c-diindium trioxide, Mg<sub>In</sub>, charge 0, spin 1/2, on the In site with 6 O at a mean 2.19 Å, about C2 symmetry, nucleus: In with 6 O at 2.12 to 2.24 Å, 4.99 Å from the atom with the most spin, mean of 2 alike | DD-PBE0 on HSE06 geometries (remark: a lower, rearranged state exists) | quadrupole coupling eQVzz/h of ¹¹⁵In: -125 MHz | net spin on the atom (in its Voronoi cell): 0.000 electrons
indium gallium zinc oxide [No. 10], Zn<sub>Ga</sub>-Zn<sub>Ga</sub> associate, Ga and Zn ordered in rows, charge +1, spin 3/2, about Cs symmetry, nucleus: In with 6 O at 2.15 to 2.23 Å, 6.59 Å from the atom with the most spin | r2SCAN on HSE06 geometries | quadrupole coupling eQVzz/h of ¹¹⁵In: 173 MHz | net spin on the atom (in its Voronoi cell): -0.001 electrons